Calculated properties

Zr6AlO (11-20) surface (#148), thickness t = 8.4 Å / hybrid DFT (HSE06) (remark: doubtful: it includes the strain energy of another functional's geometry) / specific surface energy: 2.07 J/m²
InGa3PAs3 (11-20) surface (#160), thickness t = 10.1 Å / SOGGA (remark: doubtful: it includes the strain energy of another functional's geometry) / specific surface energy: 0.63 J/m²
MnNi5 (010) surface (#65), thickness t = 10.5 Å / HSEsol (remark: doubtful: it includes the strain energy of another functional's geometry) / specific surface energy: 2.31 J/m²
TaPd2Cu (100) surface (#139), thickness t = 3.8 Å / PET-OMAD-S (machine-learned potential) / specific surface energy: 2.17 J/m²